Calculated properties

PBE gives Al6As4SbP (Cm, monoclinic) a calculated VBM–CBM gap of 1.28 eV. PET-OMat-S (machine-learned potential) gives Pt3Pd3SiGe2 (P-6, hexagonal) a ΔHf of -0.56 eV/atom. PBE gives In2PAs (P3m1) a lattice constant a of 4.284 Å and a unit-cell edge length c of 7.043 Å. r2SCAN predicts that Au substituting for Cd in CdPtF6 (R-3) (1 in 4) has a net spin magnetisation per cell of 1 Bohr magnetons and a largest local spin magnetic moment μ_spin of 0.540 Bohr magnetons. vdW-DF2 predicts that the (1 1 0) face of AuCu2Al (Pmmm, orthorhombic) (6.6 Å thick film) has a workfunction of 4.68 eV. PBE gives the (1 0 0) face of TaWSi4 (C2/m, monoclinic) (8.0 Å thick film) a workfunction of 4.38 eV. BLYP predicts that neutral tin on the silicon site (site 3 of 3) in SnSiC2 (P3m1, trigonal) (36-atom supercell, elemental reference states) (remark: doubtful: it includes the strain energy of another functional's geometry) has a defect formation enthalpy ΔHf of 2.11 eV. PET-OMAD-S+D3(BJ) (machine-learned potential) predicts that Hf3SSe5 (Cm, monoclinic) has a Hill shear modulus of 32.61 GPa, a Hill Young's modulus EH of 78.25 GPa and a Hill-averaged Poisson ratio of 0.200. SevenNet-0 (machine-learned potential) gives the (10-10) face of Ti3Nb3Bi2 (R32, rhombohedral) (8.7 Å thick film) a surface energy γ of 1.28 J m⁻². PBEsol gives the (11-20) face of hexagonal MoP (4.9 Å thick film) (remark: doubtful: it includes the strain energy of another functional's geometry) a surface energy γ of 2.48 J m⁻². PBEsol predicts that neutral copper on the chromium site in CuCrS2 (R3m, rhombohedral) (28-atom simulation cell) has a mean outward NN displacement Δr around the defect of 0.048 Å and a displacement d_max of the most displaced host atom of 0.222 Å. PBE gives the (0 0 1) face of BaSn (Cmcm, orthorhombic) (14.2 Å thick film) (remark: doubtful) a DOS within ~0.2 eV of EF of 0.496 states/eV per atom.